crystal  functional  remark  result
single Sn atom adsorbed on Cu(100)  RPBE  the same calculation in r2SCAN+rVV10 missed its lab check on metal adatoms  adatom adsorption energy E_ads (gas-phase atom as zero, negative if bound) -3.161 eV
isolated Ta atom on a single MoSe2 layer  HSE06+D3(BJ)//r²SCAN+rVV10  the same calculation in r2SCAN+rVV10 missed its lab check on metal adatoms; the adatom is metastable, as it's lower once it enters or rearranges the surface  adatom adsorption energy E_ads (gas-phase atom as zero, negative if bound) -2.520 eV
single In adatom on Si(100)-(2×1), with one OH and one H on each dimer, and every OH on the same side of the row  rev-vdW-DF2  the same calculation in r2SCAN+rVV10 missed its lab check on metal adatoms  adatom adsorption energy E_ads (gas-phase atom as zero, negative if bound) -1.444 eV; adsorption energy from the free atom, in one structure with a surface group's bond to H opened -0.803 eV
single Mg atom adsorbed on Re(0001)  r²SCAN+rVV10  this method missed its lab check on metal adatoms  adatom adsorption energy E_ads (gas-phase atom as zero, negative if bound) -2.600 eV
isolated Al adatom on Pt(111) under 1.5% biaxial tensile strain  RPBE  the same calculation in r2SCAN+rVV10 missed its lab check on metal adatoms; the program warned about an electronic state  adatom adsorption energy E_ads (gas-phase atom as zero, negative if bound) -4.514 eV
one nickel atom adsorbed on a 1T-phase PtSe2 monolayer  r²SCAN+rVV10  this method missed its lab check on metal adatoms  adatom adsorption energy E_ads (gas-phase atom as zero, negative if bound) -2.711 eV
single Zn adatom on clean Ge(100)-p(2×2) with buckled dimers  DFT (PBEsol)  the same calculation in r2SCAN+rVV10 missed its lab check on metal adatoms  adatom adsorption energy E_ads (gas-phase atom as zero, negative if bound) -1.104 eV
one adsorbed Sn atom on the bare (110) surface of InAs  HSE06+D3(BJ)//r²SCAN+rVV10  the same calculation in r2SCAN+rVV10 missed its lab check on metal adatoms; the adatom is metastable, as it's lower once it enters or rearranges the surface  adatom adsorption energy E_ads (gas-phase atom as zero, negative if bound) -2.597 eV